DFT results

At the RPA@r2SCAN level, ordered MgAuAl0.5Ga0.5 [P-4m2] shows a MgAuGa–MgAuAl mixing energy (F-43m endmembers as reference) of 2.793 meV per atom.